Calculations on the tungsten recoil atom in tungsten(IV) sulfide (polytype 2H, knock-on atom with 6 bonds to S, 150-atom box at 0 K, r2SCAN+rVV10 cell parameters, knock-on direction roughly 3° from [0001] and 48° away from heading toward a bonded neighbor, S atom 4.7 Å ahead lying 0.2 Å off the launch axis, initial kinetic energy 15.7 eV, one simulation) with PBEsol on r2SCAN geometries (remark: not checked against measurements; run without spin, though a magnetic state lies lower) yield an energy stored in the relaxed damage of 8.10 eV. Calculations on the sulfur recoil atom in moly disulfide (2H phase, Mo coordination 3, 150 atoms, 0 K, r2SCAN+rVV10 a and c, recoil ~3° from the direction of one bond, toward the neighbour, 3° from the nearest bond, polar angle 47° from c, impact parameter 0.1 Å relative to the Mo atom 2.4 Å ahead, one trajectory, recoil energy 24.8 eV) with r2SCAN meta-GGA (remark: not checked against measurements) yield an energy stored in the relaxed damage of 6.05 eV. Calculations on the nitrogen recoil atom in boron nitride (F-43m) (struck atom bonded to 4 B, 35.7 eV transferred, single event, 184 atoms per cell, 0 K, initial momentum along [-0.2 -1 -0.57], 29° off the direction to a bonded atom, B lying 1.4 Å downrange at a lateral offset of 0.8 Å) with PBEsol on r2SCAN geometries (remark: not checked against measurements) yield an energy stored in the relaxed damage of 13.94 eV. With r2SCAN molecular dynamics, we obtain for a recoiling Si atom in Si2N2O (sinoite structure, axes c < b < a, bonded to 3 N and 1 O, 200-atom cell at 0 K, kicked along [-1 -0.34 0.94], 36° from pointing at a bonded neighbour, on a line that passes 0.9 Å from the N atom 3.8 Å ahead) (remark: not checked against measurements; run without spin, though a magnetic state lies lower) an energy stored in the relaxed damage (after a recoil of 32.6 eV) of 15.86 eV.